Simulation summary

Within optB86b-vdW, a neutral vacant Cu site (Va_Cu) in InCu4Au (F-43m) (24-atom cell, from the pure elements) (remark: doubtful: it includes the strain energy of another functional's geometry) is found to have a formation energy of 0.7 eV.
A neutral vacant Ga site (Va_Ga) in GaY3N (Pm-3m) (40-atom cell, from the pure elements) was studied in PET-OMat-S (machine-learned potential), where its formation energy equals 3.2 eV.
Within r²SCAN, a neutral vacant La site (Va_La) in La2AsSb (P63/mmc) (32-atom cell, from the pure elements) is found to have a formation energy of 6.1 eV.
A neutral Ca vacancy in Ca2Ni4InSb3 (P-4m2) (30-atom cell, from the pure elements) was studied in HSE06 (remark: doubtful: it includes the strain energy of another functional's geometry), where its formation energy equals 3.3 eV.
Within PBEsol, a neutral B interstitial in CaPd2Zn2 (I4/mmm) (30-atom cell, from the pure elements) is found to have a formation energy of 0.8 eV.
Within HSE06, a neutral vacant Sn site (Va_Sn) (site 1 of 3) in Sn8IrCa2 (P4/mmm) (33-atom cell, from the pure elements) (remark: doubtful: it includes the strain energy of another functional's geometry) is found to have a formation energy of 0.7 eV.
A neutral Al-on-As antisite (site 5 of 5) in GaAl5PAs5 (Pmm2) (24-atom cell, from the pure elements) was studied in PBEsol+D3(BJ) (remark: doubtful: it includes the strain energy of another functional's geometry), where its formation energy equals 3.6 eV.
Within rMS-RPBEl, a neutral vacant W site (Va_W) in MoWTa2 (Fm-3m) (32-atom cell, from the pure elements) (remark: doubtful: it includes the strain energy of another functional's geometry) is found to have a formation energy of 3.4 eV.
Within MACE-MPA-0+D3(BJ) (machine-learned potential), a neutral vacant Zn site (Va_Zn) (site 1 of 2) in Zn3MgSi2O8 (C2) (28-atom cell, from the pure elements) is found to have a formation energy of 5.8 eV.
Neutral Nb on the Ta site (Nb_Ta) in Ru6NbTa2Ti3 (I4/mmm) (24-atom cell, from the pure elements) was studied in PET-OMat-S (machine-learned potential), where its formation energy equals 0.4 eV.
Within PBEsol, neutral Mg on the Zn site (Mg_Zn) in ZnCu5Mg4 (P4/mmm) (40-atom cell, from the pure elements) is found to have a formation energy of 0.1 eV.
A neutral vacant S site (Va_S) in Pt3S4Te2 (C2/m) (27-atom cell, from the pure elements) was studied in LDA (remark: doubtful: it includes the strain energy of another functional's geometry), where its formation energy equals 2.2 eV.
Within PBEsol, a neutral vacant Ru site (Va_Ru) in RuCr2 (Fd-3m) (24-atom cell, Cr-rich) is found to have a formation energy of 4.1 eV.
Within PBEsol, a neutral H interstitial in Fr2AgSbCl6 (Fm-3m) (30-atom cell, from the pure elements) is found to have a formation energy of 2.4 eV.
A neutral vacant O site (Va_O) (site 1 of 3) in Gd2Si2O7 (C2/m) (33-atom cell, from the pure elements) was studied in SevenNet-l3i5+D3(BJ) (machine-learned potential), where its formation energy equals 6.0 eV.
The neutral Pb self-interstitial (Pb_i) in PbTi2Ba3O9 (Amm2) (30-atom cell, from the pure elements) was studied in LDA (remark: doubtful: it includes the strain energy of another functional's geometry), where its formation energy equals 6.6 eV.
Within PBEsol, a neutral Al-on-Ru antisite in RuPt4Cu2Al (P4/mmm) (32-atom cell, from the pure elements) is found to have a formation energy of -3.3 eV.
A neutral Ca-on-Sn antisite in CaLaAuSn (F-43m) (32-atom cell, from the pure elements) was studied in HSE06 (remark: doubtful: it includes the strain energy of another functional's geometry), where its formation energy equals 2.0 eV.
Within HSE06, a neutral Bi vacancy in Ga2BiSbO8 (Cmmm) (48-atom cell, from the pure elements) (remark: doubtful: it includes the strain energy of another functional's geometry) is found to have a formation energy of 11.7 eV.
A neutral In interstitial in In3Al2N5 (Imm2) (30-atom cell, from the pure elements) was studied in PBEsol, where its formation energy equals 7.2 eV.
A neutral Ta-on-Hf antisite (next to 2 Se and 4 Te) in Hf2TaSe3Te3 (Cm) (27-atom cell, from the pure elements) was studied in r2SCAN+D3(BJ), where its formation energy equals 2.0 eV.
Within r2SCAN+D3(BJ), neutral Rh on the Mg site (Rh_Mg) (13-fold site) in AgRhMg6 (I4/mmm) (72-atom cell, from the pure elements) (remark: doubtful) is found to have a formation energy of 0.1 eV.
Within r²SCAN, neutral Xe in an interstitial position (Xe_i) in anti-Th3P4-type Yb4As3 (28-atom cell, As-rich) is found to have a formation energy of 7.1 eV.
Within r2SCAN+rVV10, a neutral vacant Cr site (Va_Cr) in GaCrTaC (P-6m2) (32-atom cell, from the pure elements) (remark: doubtful: it includes the strain energy of another functional's geometry) is found to have a formation energy of 2.5 eV.